Calculated properties

Formula & Space group & System & Method & Remark & Result \\
\hline
Sr2IrPd3Sn4 & P-4m2 & (001) surface, ending in half a plane of Sr over Sn and, on the other side, ending in half a plane of Sr over Pd & r²SCAN & - & mean surface energy 0.99 J/m²; mean tensile surface stress averaged over directions -0.4 N/m \\
Y4Pd3Si & Pmm2 & (010) surface, ending in Y2Pd2 over Y2PdSi and, on the other side, ending in Y2PdSi over Y2Pd2 & r²SCAN & - & mean surface energy 1.30 J/m²; mean tensile surface stress averaged over directions 1.2 N/m \\
ferroelectric orthorhombic hafnium oxide & - & F substitutional on O (F_O) & r²SCAN & - & metastable transition level above valence band (+1/0) 4.79 eV; metastable transition level above valence band (0/-1) 4.61 eV \\
Y2Mg3Ag2(31-1) surface & C2/m & terminated by Ag over Y & r²SCAN & - & outer atoms move out from slab middle (Ag) -0.05 Å \\
Ba6Sc2Al4O15 & P2/c & O-site vacancy (V_O), site 4g at 0.32 0.18 0.69 & DD-RSH-CAM & further charges may be stable & transition level above valence band (+2/0) 4.58 eV; transition level below conduction band (+2/0) 2.33 eV; transition level above valence band (0/-1) 6.02 eV; transition level below conduction band (0/-1) 0.89 eV; transition level above valence band (-1/-2) 6.33 eV; transition level below conduction band (-1/-2) 0.58 eV \\
Ag2HgGeTe2Se2(100) surface & C2 & terminated by Ag over Te & r2SCAN+rVV10 & - & tensile surface stress averaged over directions 0.3 N/m \\
ordered Hg0.25Cd0.75Cl2 & R-3m & Hg self-interstitial (Hg_i) & r2SCAN+rVV10 with HSE06 band edges & further charges may be stable & emission width at 300 K (hole capture at charge +1) 0.43 eV \\
ZnInGeAs3 & Cm & antisite In on the Zn sublattice (In_Zn) & HSE06 & further charges may be stable & transition level above valence band (+1/0) 0.30 eV; transition level below conduction band (+1/0) 0.00 eV \\
erlichmanite (osmium disulfide) & - & (100) face, terminated by S over Os, from the bulk band edges & HSE06 & - & ionization potential 5.5 eV \\
hexagonal lanthanum oxide & - & complex of a Si substitutional on La and a La-site vacancy (Si_La–V_La) & HSE06 & the host may rearrange around Si_La–v_La(+1); Si_La–v_La can rearrange into a lower defect; the host may rearrange around v_La(0) & binding energy (positive if they attract) (Fermi level at the host's own trapped hole's level) 0.65 eV \\
zirconium carbosulfide MAX phase & P63/mmc & carbon–sulfur anti-site defect pair, charge: 0 & r²SCAN & - & energy to exchange two nearby atoms 3.54 eV \\
tetragonal cadmium diphosphide & - & Si substitutional on P (Si_P), site 8b at 0.19 0.71 0.43 & r2SCAN with HSE06 band edges & - & emission width at 300 K (electron capture at charge 0) 0.23 eV \\
copper(I) phosphate(10-12) surface & P-3m1 & terminated by 2 Cu (out of Cu2O2) over O, 2 O (out of Cu2O2) and Cu, from the bulk band edges & r²SCAN & - & ionization potential 5.2 eV \\
Mo15Se19 & P63/m & neutral Se vacancy, site 4e at 0 0 0.16, Se-rich & r²SCAN & - & formation energy 2.5 eV \\
Y4Rh3Zn(001) surface & Pmmm & terminated by YRh over YRh and YRh & r²SCAN & - & work function 3.5 eV \\
Sc7AsS5 & Cmcm & (001) surface, ending in half a plane of Sc over S and Sc & r²SCAN & - & work function 2.2 eV \\